Computed values

[HSE06] orthorhombic MnCo2B4 [Immm], spins 90° spiral (remark: doubtful: it includes the strain energy of another functional's geometry): energy relative to the ferromagnetically initialized state = 22.45 meV per Mn atom
[HISS] MnAl [Pm-3m], spins up-up-down-down (remark: doubtful: it includes the strain energy of another functional's geometry): energy relative to the ferromagnetically initialized state = 187.8 meV per Mn atom
[LDA] hexagonal MnAl2Ga [P6_3/mmc], spins 90° spiral (remark: doubtful): energy relative to the ferromagnetically initialized state = 8.089 meV per Mn atom
[GAM] hexagonal Y3Ni2MnAl3 [P-62m], spins up-up-down (remark: doubtful): energy relative to the ferromagnetically initialized state = -28.11 meV per Mn atom